First-principles data

Compound & Space group & Case & Functional & Remark & Mean in-plane normal stress in the tension-positive convention [GPa] \\
\hline
In3GaO6 & R3 & +2% biaxial strain in the (0001) plane & PBEsol & - & 6.584 \\
tetragonal HfSb2SrTe2 & No. 99 & -2.25% biaxial strain in the (100) plane & PBEsol & - & -1.823 \\
tetragonal CuScSe4Zn2 & No. 121 & -2% biaxial strain in the (001) plane & PBE & doubtful & -1.057 \\
SrCaCu2O4 & I4/mmm & -1% biaxial strain in the (001) plane & PBE & doubtful & -3.950 \\
tetragonal La2MgNi2 & No. 127 & +1% biaxial strain in the (001) plane & PBEsol & - & 0.677 \\
ScCu2GaO4 & P-3m1 & +3% biaxial strain in the (0001) plane & PBE & - & 6.100 \\
tetragonal sodium niobate & No. 127 & +2% biaxial strain in the (110) plane, other dimensions held & PBE & - & 7.558 \\
BaPbHf2O6 & P4/mmm & -3% biaxial strain in the (001) plane & PBEsol & - & -14.10 \\